DFT results

compound; space group; system; functional; remark; result
Si4O5N2 film on the Si(001) substrate; -; "added O atom (bonded to 2 Si at 1.58 to 1.78 Å with an angle of 127°; 3.3 Å into the amorphous Si4O5N2 from the interface) at a Si dangling bond (backed by two N and one O) with added O (charge -1; 2.7 Å into the amorphous Si4O5N2 from the interface) in a stack"; HSE; one small model of the interface; net charge on O from ground-state IAO population analysis -0.94 e
α-Al2O3; R-3c; Ca on Al's site next to La on Al's site, charge 0, spin 1/2, about C1 symmetry, nucleus: Ca with 6 O at 2.03 to 2.47 Å, part of the defect, 2.47 Å from the atom with the most spin; HSE; -; "⁴³Ca quadrupolar coupling constant CQ -6.10 MHz; η_EFG 0.46; Voronoi spin population of the atom -0.004 electrons; s-orbital spin population in the atom's PAW sphere -0.002 electrons; integrated d spin density inside the atomic PAW sphere -0.004 electrons"
clean β-Si3N4(0001) surface; -; "W atom (in F3W; bonded to 3 F, and to 3 N of the surface) of the adsorbed product of the step WF5* → WF4* + F* (earlier: WF6 dissociates at its bond to F), adsorbed at an areal density of 0.67/nm²"; r2SCAN ΔSCF on r2SCAN+rVV10 geometries; "not checked against measurements; the surface is metastable, as it has a lower form; the product may have lower forms; less sure for a transition metal in a compound"; initial-state W 4f7/2 chemical shift referenced to W bonded to 6 F atoms in the free WF6 molecule -2.06 eV
reaction Rh(EtCp)(chd)* → Rh(chd)* + (EtCp)* on Rh(111) precovered with 10.2 H per nm²; -; 1.57 nm² cell, chd: 1,3-cyclohexadiene; optB88-vdW//rev-vdW-DF2; "the same calculation in rev-vdW-DF2 missed its lab check on clean surfaces' barriers; any barrier to entering the layer is left out; DFT didn't follow the whole path; the saddle is mainly another motion than the bond's breaking"; apparent activation energy relative to the gas-phase reactant -0.79 eV
Si0.5Ge0.5(100)-(2×1):H (one H per dimer atom); -; etch step (*Ge)2(*SiH)Ge• + COF2(g) → (*Ge)2(*SiH)GeF + COF(g) (the dangling bond taking F from COF2), lateral cell size: 1.22 nm²; RPBE//r2SCAN+rVV10; "not checked against measurements; one random arrangement of the alloy"; "adsorption energy ΔE_ads of the unreacted species (more negative = more strongly bound) 0.18 eV; ΔE_rxn with reactants and products at infinite separation 0.44 eV; relative energy of the adsorbed product state (separated reactants = 0) 0.64 eV; desorption energy E_des of the volatile product -0.20 eV"
α-cristobalite SiO2(101) slab with single (Q3) silanols at a coverage of 4.9 nm⁻²; -; "C atom (bonded to 3 H and C; 2.6 Å above the adsorbate-free surface's top heavy atom) of intact adsorbed AlEt2Cl, adsorbed at an areal density of 0.61/nm²"; PBEsol ΔSCF on r2SCAN+rVV10 geometries; its lab check passed, but had no case like this; C 1s core-level binding energy (CLBE, from the surface's pre-adsorption vacuum level, aligned to one measured peak) 289.57 eV
MoI4/Si-terminated Mo3Si(110) with an I precoverage of 5.9 nm⁻²; -; periodic surface cell of 1.35 square nanometres; rev-vdW-DF2; "this method missed its lab check on clean surfaces; it may split as it lands; it binds differently on the clean surface"; adsorption energy difference from the bare surface (positive if weaker) 3.53 eV
amorphous mixed oxide of indium, gallium and zinc in the atomic proportions 3:1:1; -; "O atom (neighbours In at 2.02 Å (which has 5 O), In at 2.07 Å (5 O), In at 2.31 Å (5 O); 2.58 Å from the defect) at interstitial H (charge -1; as H on metal; nearest metals Zn at 1.6 Å, In at 2.3 Å, In at 2.6 Å, Zn at 3.7 Å and Ga at 3.7 Å)"; HSE06 on r2SCAN geometries; "such values missed their lab check; a learned potential made the glass; usually not the lowest form at this charge; includes a lasting rearrangement of the glass"; "¹⁷O C_Q 5.10 MHz; quadrupolar asymmetry 0.60"
CH3CH2OH* decomposition to CH3CHOH* and H* on the (0001) face of ruthenium carrying 2.5 acetylacetonate groups per square nanometer; -; 1.59 nm² cell, acac: acetylacetonate; rev-vdW-DF2; "this method missed its lab check on clean surfaces' barriers; any barrier to entering the layer is left out"; apparent activation energy relative to the gas-phase reactant 0.01 eV
intermediate 2 of the F⁻-induced Si-N bond cleavage of SiF3-NHCH3, a cluster model of SiCN, in water; -; "3 further explicit waters, etchant at 1 mol/L, associative path; at this point: adduct"; B3LYP-D4/C-PCM; -; "Si(central)–N(leaving) bond length 1.822 Å; interatomic distance between Si and O in the new bond 1.965 Å; angle of the new bond relative to the bond to the leaving group 88 °"
rutile GeO2; -; As_Ge-F_O associate, charge +1, spin 1/2, about Cs symmetry, nucleus: Ge with 6 O at 1.84 to 1.93 Å, 2.84 Å from the atom with the most spin; r2SCAN on HSE06 geometries; this charge is never the stable one; "e²qQ/h of ⁷³Ge 19.2 MHz; Voronoi spin population of the atom 0.006 electrons"
XeF2 adsorbed at the bare (010) face of β-Ga2O3; -; molecularly adsorbed at 0.73 per nm²; ωB97M-V//r2SCAN+rVV10; "not checked against measurements; the surface is metastable, as it has a lower form; at best metastable, as a reacted form is lower in r2SCAN+rVV10"; Ead (negative values indicate attraction to the surface) -1.22 eV
diamond (C); -; S_C-C_i associate, lowest-energy structure taken separately for each charge; r²SCAN; one charge would lose its carrier to a band; "(+2/+1) CTL above the VBM -0.01 eV; shift per unit pressure of the (+2/+1) defect level measured from the valence band edge, ET − EV 0 meV/GPa; d(EC − ET)/dp, +2/+1 level 5 meV/GPa"
amorphous ternary oxide containing indium and gallium in a mole ratio of 1 to 1; -; "O atom (bonded to 1 In and 2 Ga; 1.63 Å from the defect) at interstitial H (charge -1; as a hydroxyl; nearest metals Ga at 2.3 Å, Ga at 2.6 Å, In at 2.6 Å, Ga at 2.6 Å and In at 2.7 Å)"; LAK on r2SCAN geometries; "such values missed their lab check; a learned potential made the glass; metals trap two of the electrons, and in HSE06 such forms are almost never as stable as charge +1; includes a lasting rearrangement of the glass"; ¹⁷O C_Q 2.94 MHz
amorphous SiBCN with 8 at.% H (Si28B24N54C8H10 model); -; reaction B-N + HBr → B-Br + H-N of one molecule with one B-N bond, lowest among the bonds of this kind examined; r2SCAN on r2SCAN+rVV10 geometries; "the same calculation in r2SCAN+rVV10 missed its lab check on reaction energies; the glass is a bond-switching model; this glass's gap and easiest reactions may be those of defects; the attacked bond doesn't fully break"; energy change on reaction, starting from the free gas and the gas-free glass (negative when favoured) -1.54 eV
Br adsorbed on clean Mo(100), coverage 2.5 nm⁻²; -; removal of one surface atom as Mo(g), in-plane supercell area: 0.79 nm2; rev-vdW-DF2//r2SCAN+rVV10; "not checked against measurements; an upper bound; r2SCAN+rVV10's magnetism here may be an artefact"; energy required for removal at the least strongly held site found, any ligands being taken from the surface 7.25 eV
bond cleavage in CH3OH* to yield CH3* and OH* on the Si-terminated HfSi(210) slab (bulk cell with b < c < a); -; -; r2SCAN+rVV10//rev-vdW-DF2; the same calculation in rev-vdW-DF2 missed its lab check; "Ea from the adsorbed reactant 1.34 eV; apparent activation energy relative to the gas-phase reactant 0.06 eV"
amorphous mixed oxide of indium, gallium and zinc in the atomic proportions 2:1:2; -; "Zn atom (neighbours O at 2.03, 2.04, 2.21 and 2.40 Å; H at 1.58 Å; nearest metal Zn at 2.68 Å; 1.58 Å from the defect) at two interstitial H from a split H2 (charge 0; as one H on metal and a hydroxyl; the metals nearest to either H are Zn at 1.6 Å, In at 2.7 Å, In at 2.8 Å, Zn at 2.8 Å and In at 3.1 Å)"; LAK ΔSCF on r2SCAN geometries; "not checked against measurements; a learned potential made the glass"; core-electron binding energy shift ΔCEBE of Zn 2p from the Zn mean in the defect-free film 0.20 eV
cubic BAs; F-43m, #216; P_B, q = +1, 1 unpaired spin; r2SCAN + T-matrix; "not checked against measurements; leaves out scattering by the defect's spin or reorientation; rough, as its electronic state depends on the k-points"; lowest resonance frequency of phonon scattering from scattering phase shifts, sharp and broad resonances alike 2.6 THz
C on Ga's site with added H near the interface of SiO2 on the polar faces of GaN; -; interface 1 (SiO2 on Ga-polar GaN(0001)), 3.7 Å into the GaN; HSE; "one site in one model; the passivant doesn't stay bonded at the defect; not checked against measurements"; ΔE(passivation) with H2 molecules as the source or sink of atoms, for εF at midgap in GaN (negative values exothermic) -0.89 eV
amorphous ternary oxide containing indium and zinc in a mole ratio of 2 to 1; -; In atom (bonded to 5 O at 2.10 to 2.18 Å), melt-quench model no. 4, without defects; r2SCAN with semicore states; "such values missed their lab check, which had only other elements; a learned potential made the glass"; C_Q(¹¹⁵In) -154 MHz
monoclinic InGaZnO4; P2/m, #10; Hf_In-V_Ga associate, cation-ordered, 6-fold O-coordinated In site at a mean 2.19 Å, total moment 0 μB (charge +2) and 1 μB (charge +1), metastable at charges +2 and +1; HSE; "the same atoms are lower as another defect; the spin is unsure; may be a broken-symmetry spin state; such values missed their lab check"; "reorganization energy in charge state +2, from the optimized geometry of charge state +1 0.79 eV; S (q = +2, from the q = +1 geometry) 29; energy of the effective phonon mode at charge +2, 1D configuration coordinate for the +2/+1 transition 21 meV; reorganization energy in charge state +1, from the optimized geometry of charge state +2 1.25 eV; S (q = +1, from the q = +2 geometry) 38; energy of the effective phonon mode at charge +1, 1D configuration coordinate for the +2/+1 transition 29 meV"
RhSi; Pnma; S trapped at a vacancy of Rh, S next to 4 Si and 1 Rh; r²SCAN; rough, from a coarse k-mesh; relaxation volume 7.0 Å³
Sb-site-doped AlSb (F-43m) with 2.7×10²⁰ C atoms per cm³ (1.56% of that sublattice); -; periodic dopant array, charge state q = 0, cell fixed to the undoped r2SCAN+rVV10 lattice, no SOC; LAK on r2SCAN geometries; the same calculation in HSE06 missed its lab check; "Drude effective mass for an equal density of holes in the rigid bands of the undoped host 0.405 m0; bare plasma energy for the same number of holes in the rigid bands of the undoped host 0.954 eV"
amorphous mixed oxide of indium, gallium and zinc in the atomic proportions 2:3:1; -; "Ga atom (with a share of the trapped electrons; neighbours O at 1.86, 1.92, 2.01 and 2.35 Å; nearest metal In at 2.76 Å; 3.54 Å from the defect) at an O vacancy holding one H (charge -1; as H on metal; the missing O was bonded to 2 In, 1 Ga and 1 Zn; nearest metals In at 2.1 Å, Zn at 2.1 Å, Ga at 2.3 Å, In at 2.9 Å and Ga at 3.4 Å)"; HSE06 ΔSCF on r2SCAN geometries; "not checked against measurements; a learned potential made the glass; it may ionize in a larger cell; metals trap two of the electrons, and in HSE06 such forms are almost never as stable as charge +1; without the cell's charged background, about 0.2 eV higher per unit of positive charge"; core-electron binding energy shift ΔCEBE of Ga 2p from the Ga mean in the defect-free film -0.51 eV
SiCl4 adsorbed at 8.1 CO nm⁻² precoverage on the Si-terminated tetragonal MoSi2(112) surface; -; periodic surface cell of 1.24 square nanometres; rev-vdW-DF2; "the surface itself rearranges; the layer rearranges into a lower form than its reference; an adsorbed state may be short-lived; the layer has a lower arrangement that the search missed; may include a further rebuilding of the surface"; d_max(Cl-Si) within the adsorbate 2.05 Å
Ti at the grain boundary of a Σ5 (001) twist bicrystal of fcc Cu; -; substitutional at Cu site, 1.56 solute atoms/nm²; r²SCAN; -; "nearest-neighbour Ti–Cu spacing (minimum) 2.65 Å; Bader charge on the titanium solute 1.41 e; Δδn (normal expansion, relative to clean GB) 0.07 Å"
amorphous mixed oxide of indium, gallium and zinc in the atomic proportions 1:1:4; -; "Ga atom (bonded to 4 O; to 5 O without the defect; 3.96 Å from the defect) at an O vacancy (charge +2; the missing O was bonded to 4 Zn; nearest metals Zn at 1.9 Å, Zn at 2.0 Å, Zn at 2.2 Å, Zn at 2.5 Å and Zn at 3.4 Å)"; HSE06 on r2SCAN geometries; "such values missed their lab check; a learned potential made the glass; includes a lasting rearrangement of the glass"; ⁷¹Ga C_Q -19.0 MHz
wurtzite ZnO; P63mc; Na on Zn's site next to a vacancy of O, net spin 1 μB at charge 0 and 0 μB at charge -1; DD-r2SCAN; "one charge is never the lowest (negative U); from an extrapolated curve; such barriers missed their lab check, and real ones can be far lower"; ΔEb for hole capture, q = -1 (classical, from potential energy curves along the configuration coordinate) 0.61 eV
clean Ge(001)-(2×1) apart from the reaction site; -; "reaction SnH3* → SnH2* + H* (decomposition of an adsorbed fragment; the group's H moves to a surface Ge atom that is bonded to its site, and its Sn atom bonds to a surface Ge atom that is bonded to its site) at neighbouring atoms of two dimers in one row (Ge-SnH3 and Ge-H), 2.56 nm² simulation cell"; RPBE//r2SCAN+rVV10; not checked against measurements; ΔE_rxn, product at the best site found -0.22 eV
Rh(111)/Ru(0001) (coherent interface, interfacial solute: Co); -; one solute per 0.75 nm² of interface, lattice-matched at 1:1 surface cells with a 0° twist, mismatch strain of -0.6% and -0.6% taken up by Ru; r²SCAN; "not checked against measurements; an idealized interface, with no sites tried inside the Ru; the host has moments that may be an artifact; the conductor would break within itself first"; E_seg^FS, solute from a bulk substitutional site in Rh to the Rh fracture surface (negative = binding) -0.27 eV
Si2N2O film on the Si(001) substrate; -; "Si atom (bonded to 1 H at 1.48 Å, 2 N at 1.64 to 1.71 Å and 1 O at 1.77 Å; 2.3 Å from the defect's centre; 3.7 Å into the amorphous Si2N2O from the interface) at an N vacancy (charge +1; 2.7 Å into the amorphous Si2N2O from the interface) in a stack"; PBEsol ΔSCF on HSE06 geometries; "atoms' shifts narrowly missed their lab check; one small model of the interface; atoms move off their sites; the frozen core made Si's shifts 12% too large in test molecules; includes this model's interface dipole"; "Si 2p binding energy minus its mean over interior atoms of the silicon without the defect 3.11 eV; silicon 2p chemical shift excluding final-state screening, referred to the average photoemission line inside the Si without the defect 1.79 eV; Si 2p final-state shift, referenced to the mean peak position in the interior of the pristine Si 1.32 eV"